hybrid DFT (HSE06) run on CaGeN (P4/nmm) finished: calculated band gap = 0.00 eV
LC-ωPBE run on ordered Mg0.75Zn0.25O (Pmm2), P = 4 GPa finished: calculated band gap = 8.87 eV
AM05 run on zinc-blende beryllium sulphide finished: calculated band gap = 3.00 eV [experiment: band gap 5.5 eV]
PET-OMat-S (machine-learned potential) run on Au8NiMnSc2 (I4/mmm) finished: energy of formation = -0.40 eV per atom
hybrid DFT (HSE06) run on PNO (Cc), under biaxial strain of -1.5% in the (001) plane finished: calculated band gap = 6.76 eV
hybrid DFT (HSE06) run on tetragonal barium tungsten oxide, C2/c starting geometry finished: calculated smallest direct gap = 6.306 eV
hybrid DFT (HSE06) run on GaPt2Lu2 (C2/m) finished: density of states within about 0.4 eV of the Fermi level = 0.449 states/eV per atom
PET-OMat-S (machine-learned potential) run on Mg2YNi2 (I4/mmm) finished: elastic constant C44 = 21.92 GPa, Poisson's ratio (Hill average) = 0.354, longitudinal speed of sound in a polycrystal = 4.689 km/s, transverse speed of sound in a polycrystal = 2.232 km/s, elastic Debye temperature = 283.6 K